TaTiAlMo₅ (space group I4mm, tetragonal) was studied in GGA-PBEsol, where its D(E) averaged from about 0.2 eV below to about 0.2 eV above E_F equals 0.879 states/eV per atom.
Within r²SCAN, FeNiAu₂ (space group P4mm, tetragonal) is found to have a D(E) averaged from about 0.2 eV below to about 0.2 eV above E_F of 0.567 states/eV per atom, a mean magnitude of the group velocity on the Fermi surface of 4.230 10⁵ m/s, a spin polarization near E_F of -55.45 % and a largest on-site spin moment of 3.140 μB.
Li8WSe3O16 (space group P2) was studied in GW (G0W0@r2SCAN), where its calculated E_gap equals 5.32 eV.
PbHfS₃ (space group R3̄, rhombohedral) was studied in GGA-PBEsol, where its strong-absorption onset (α = 10 μm⁻¹) equals 1.955 eV, its spectral reflectance at 589 nm equals 40.78 %, its index of refraction at 589 nm equals 4.377, its Im(ñ) at 589 nm equals 0.808, its index of refraction at 193 nm equals 1.876 and its Im(ñ) at 193 nm equals 1.666.